formula  space group  case  theory  remark  result
C40 niobium disilicide  P6222, #180  (11-21) facet  r2SCAN  on (11−21), O next to Nb, H to Nb and Si  kinetic barrier to dissociation of surface-bound H2O with the r2SCAN meta-GGA 0.75 eV; H2O dissociated-state energy with the fragments next to each other (r2SCAN meta-GGA) -1.37 eV; r2SCAN transition-state energy for H2O dissociation -0.273 eV
Rb2Be2Si2O7  Pnn2  -  HSE06  -  calculated direct gap Eg^dir 6.23 eV
Pb2CdBr6  P-3  -  r2SCAN+rVV10  -  average volume per atom 31 Å³/atom
URh2Sn  I4/mmm, #139  -  r2SCAN  -  density 12.47 g/cc; energy relative to competing phases 107 meV atom⁻¹; crystal binding energy relative to isolated atoms 5.47 eV atom⁻¹; electronic DOS g(EF) 1.06 per eV per atom
Pb4Sb2Te7  R-3m, #166  -  r2SCAN+rVV10  -  average volume per atom 34 Å³/atom
ZrVO4  P2/c, #13  start: r²SCAN  spin-polarised G0W0 from r2SCAN  -  G0W0 quasiparticle energy of the lowest unoccupied d level measured from EC (r2SCAN start) 0.00 eV
hexagonal antiperovskite Ba3SbN  -  -  r2SCAN+rVV10  -  modulus of elasticity in shear 16 GPa; elastic modulus 42 GPa
Th5CSb3  P63/mcm, #193  -  r2SCAN  -  formation energy from the elements -0.9 eV atom⁻¹
Li2V2Si5O13  P-1  (010) surface  the study of adsorption in HSE06 (starting from r2SCAN's structures)  -  H2O adsorption energy (HSE06) -0.83 eV; NH3 adsorption energy (HSE06) -0.88 eV; ΔEad(H2O) − ΔEad(NH3) from hybrid DFT (HSE06) 0.05 eV
SrHf7O15  P-1, #2  -  r2SCAN  -  position of the hole polaron level relative to the valence band edge 2.64 eV; stabilisation energy of the self-trapped hole relative to the delocalised hole 0.97 eV; STH level depth on oxygen 2.64 eV
Pd3Cu3Ga2  P-4m2, #115  -  r2SCAN  -  compression modulus 167 GPa
LaIn2Se4  R-3m, #166  -  rev-vdW-DF2  -  magnetic moment 0.0 Bohr magnetons per atom
quaternary Heusler TiFeCoAl  -  -  r2SCAN  -  compression modulus 207 GPa
Cu4MnTe4  I-42m, #121  -  r2SCAN  -  formation energy from the elements -0.2 eV atom⁻¹
TiBr4  P21/c  -  DD-RSH-CAM with spin-orbit coupling  -  calculated band gap Eg 5.4 eV
Nb4MoSn2Si  I4/mcm, #140  (1 1 0) facet  r2SCAN  -  E_vac − EF 4.7 eV
BiGa7Si8O28  P1, #1  -  r2SCAN  -  density 4.58 g/cc; energy relative to competing phases 54 meV atom⁻¹; crystal binding energy relative to isolated atoms 5.66 eV atom⁻¹
hexagonal cadmium telluride  -  -  derived from a search for surface states (r2SCAN+rVV10)  may differ on a face or cut of like energy  semi-local surface gap normalised to the bulk value, Eg,surf/Eg,bulk 99 %
CaAg2Te2  P-3m1, #164  -  a search for surface states (r2SCAN+rVV10)  -  calculated intrusion of empty surface bands into the bulk gap 0.02 eV; calculated extent of occupied surface states into the band gap 0.00 eV; calculated total extent of surface states into the band gap 0.02 eV
Mg15SnB144N16  R3m, #160  -  r2SCAN  -  density 2.70 g/cc; energy relative to competing phases 12 meV atom⁻¹; crystal binding energy relative to isolated atoms 6.08 eV atom⁻¹
BiInO2  Pnma, #62  -  HSE06  -  calculated band gap Eg 0.0 eV
Mg2CdZn2Se5  Imm2, #44  -  r2SCAN+rVV10  -  magnetic moment 0.0 Bohr magnetons per atom
Zr5SiSb3  P63/mcm, #193  face: (1 0 0)  r2SCAN+rVV10  -  surface energy of the most stable (100) termination 0.89 J/m2; electron work function ϕ of the (100) facet in its energetically favoured termination 4.27 eV
La3Ge2Si2  Immm, #71  -  r2SCAN  -  modulus of elasticity in shear 47 GPa; elastic modulus 117 GPa
Ba2AgO3  Cmcm, #63  -  r2SCAN  -  modulus of elasticity in shear 36 GPa; elastic modulus 94 GPa
TlSmS2  R-3m, #166  -  r2SCAN  4f moments left out  magnetic moment 0.0 Bohr magnetons per atom
LaGe (lanthanum monogermanide)  Cmcm, #63  (0 2 1) facet  r2SCAN  -  E_vac − EF 2.2 eV
Ta4GaC3  P63/mmc, #194  (10-10) facet  the study of adsorption in BEEF-vdW (on RPBE's structures)  -  BEEF-vdW ensemble uncertainty in the H adsorption energy 0.15 eV
Fe2Te4O11  P21/c, #14  -  r2SCAN+U  -  density 5.39 g/cc; energy relative to competing phases -3 meV atom⁻¹
SrMg17Zn18Se18S18  P3m1  -  r2SCANh  -  formation energy from the elements -1.3 eV atom⁻¹
η-Hf3N2  R-3m, #166  isolated Cd impurity  r2SCAN  -  dissolution energy of cadmium 2.25 eV; dissolution energy of cadmium at saturation 2.25 eV; lattice volume change per dissolved cadmium atom 1.8 Å^3
HgCdTeSe  I212121, #24  -  r2SCAN+rVV10  -  average volume per atom 32 Å³/atom